Computed values

When L12 Pt3Cd (biaxially strained by -0.8% in the (001) plane) is calculated with PET-MAD-S 1.6 (machine-learned potential), the V/N is 16.0 Å³ per atom.
We ran r2SCAN meta-GGA on MgCd2S2Te (P3m1) and found that its V/N is 27.6 Å³ per atom.
We ran vdW-DF2 on GaAl2B2Sb5 (R3m) (-1.5% [0001] uniaxial strain) and found that its E_strain is 2.072 meV/atom and its uniaxial stress σ (positive in tension) is -1.613 GPa.
When the chromium niobium carbide CrNbC2 (Pmm2) is calculated with MACE-MPA-0 (machine-learned potential), the Hill shear modulus is 128.0 GPa, the aggregate Young's modulus Y (VRH) is 339.5 GPa, the ν (Hill average) is 0.326, the longitudinal sound speed in the polycrystalline material is 8.430 km s⁻¹, the polycrystalline transverse sound velocity is 4.282 km s⁻¹ and the Θ_D (elastic) is 662.2 K.
When CsRb3O4 (C2) is calculated with HSE06 hybrid DFT, the computed band gap is 3.56 eV.
When Li2MgCdBiSb (Pmm2) (+3.6% shear strain between [001] and [100]) is calculated with r2SCANh, the computed band gap is 1.16 eV.
When the Ba-Sr-Ca-Zn compound BaSrCa2Zn (P4/mmm) is calculated with HSE12, the average DOS within approximately ±0.2 eV of the Fermi level is 1.012 states/eV per atom.
We ran GGA-PBEsol on Ba4SbBiO (I4mm) and found that its bulk modulus B_0 is 34 GPa.
When the La-Al-Sn compound La2Al3Sn (Pmm2) is calculated with r2SCAN meta-GGA, the dimensionless electron–phonon coupling λ_el-ph is 0.410 and the electron mean free path (EMFP) at 300 K is 5.949 nm.
We ran MACE-MPA-0 (machine-learned potential) on the barium strontium tin sulfide Ba3Sr2SnS6 (C2) and found that its bulk modulus B_0 is 38 GPa.
When the magnesium gallium oxide Mg3Ga2O6 (R3m) is calculated with TASK, the computed lowest direct band-gap energy E_dir is 4.503 eV.
When InGa6P5As2 (R3m) (-0.75% [11-20] uniaxial strain) is calculated with HSE06 hybrid DFT, the mean transverse normal strain is 0.165 %.
We ran r2SCAN meta-GGA on NaLiCo2O4 (R-3m) (1 + 1 superlattice) and found that its average lattice thermal conductivity at 300 K is 27.06 W m-1 K-1, its lattice contribution to the thermal conductivity normal to the c axis at 300 K is 37.03 W m-1 K-1 and its mean κ_lat of the monoisotopic crystal at T = 300 K is 27.39 W m-1 K-1.
When Zn6S5O (Pm) is calculated with GGA-PBEsol (remark: doubtful), the mean high-frequency relative permittivity is 6.203 and the orientationally averaged refractive index in the long-wavelength limit is 2.491.
We ran PET-MAD-S 1.6 (machine-learned potential) on the Ta-Ti-Ir compound Ta2TiIr (Fm-3m) and found that its E_form is -0.29 eV atom⁻¹.
We ran BLYP on the strontium molybdenum fluoride SrMoF6 (P312) (biaxially strained by +0.8% in the (11-20) plane) and found that its highest spin moment of any atom is 1.062 μ_B.
When the Mg-Mn-Au-Sn compound MgMn2Au2Sn (Imm2) is calculated with r2SCAN meta-GGA (remark: not the ground state), the V/N is 19.1 Å³ per atom.
We ran HSE03 on the yttrium titanium nitride YTiN2 (R-3m) and found that its lowest zone-centre optic mode frequency (negative when imaginary) is 173.6 cm-1.
When In2PSb (C2/m) is calculated with PET-MAD-S 1.6 (machine-learned potential), the highest phonon frequency at q = 0 for the cell used in the calculation is 224.8 cm-1.
We ran evGW0@r2SCAN on InAu2AsTe4 (P1) and found that its computed band gap is 0.72 eV.
We ran r2SCAN meta-GGA on GaB4N3P2 (Imm2) and found that its E_form is -0.23 eV atom⁻¹.
We ran PET-OMat-S (machine-learned potential) on KCoSe2 (R3m) (remark: without LO-TO splitting) and found that its ω_max(Γ) is 254 cm-1.
When the magnesium yttrium silicide Mg2YSi2 (P4/mmm) is calculated with r2SCAN meta-GGA, the average DOS within approximately ±0.4 eV of the Fermi level is 0.295 states/eV per atom.
When Ga3AlP2As2 (R3m) (+3% biaxial (11-20) strain at constant perpendicular cell length) is calculated with r2SCAN meta-GGA, the ⟨d_NN⟩ is 2.438 Å, the distance from aluminum to the closest atom in its first coordination shell is 2.427 Å and the largest Al–ligand distance in the first coordination shell is 2.482 Å.